Calculated properties

1. MnIrAl2 [P4/mmm], (102) surface: DFT (r2SCAN) energy of fluorine adsorption with the regularized-restored SCAN (r²SCAN) functional -1.761 eV
2. Zn3InGaO6 [R3m], neutral O vacancy, O-rich: DFT (r2SCAN) defect formation enthalpy ΔH$_f$ 4.3 eV
3. Hf5Al3N [P63/mcm]: PBEsol, harmonic lowest non-acoustic phonon frequency at Γ using the PBEsol functional (negative values denote imaginary modes) -15 cm^-1, GGA-PBEsol frequency of the top Gamma-point phonon excluding the LO shift 588 cm^-1, lowest phonon frequency at cell-doubling q-points (PBEsol, negative if imaginary) 18 cm^-1, most negative phonon frequency (PBEsol, 0 if no imaginary modes) -15 cm^-1, highest phonon frequency calculated with PBEsol 588 cm^-1
4. Y$_3$AlN$_2$ [#194], (10$\bar{1}$0) slab: r2SCAN+rVV10 surface energy per unit area 1.3 J/m²
5. pirquitasite (AZTS) [#82]: HSE06+D3 average volume per atom 22 Å3/atom
6. Ba$_8$Sr$_7$MgTi$_{16}$O$_{48}$ [#139], (001) slab: DFT (r2SCAN) surface energy per unit area 1.0 J/m²
7. Si$_2$Te [#59]: r2SCAN+rVV10 magnetization M 0.0 μB/atom
8. vanadium monoarsenide [#63], (010) slab: DFT (r2SCAN) surface energy per unit area 1.3 J/m²
9. V$_3$AsN [#63], (130) slab: DFT-PBEsol work function Φ 4.2 eV
10. Ca$_7$YF$_{16}$ [#225]: PBE0 theoretical VBM–CBM gap 1.3 eV
11. ordered Sn$_{0.5}$Ge$_{0.5}$O$_2$ [#65]: derived from HSE06, and from the study of self-trapping (r2SCAN, with the carrier's self-interaction removed), with any spin-orbit correction theoretical E$_g$ (incl. any SOC shift) − STH level depth 1.63 eV
12. SrCd$_2$Cl$_6$ [#60]: r2SCAN+rVV10 enthalpy of formation -1.9 eV/atom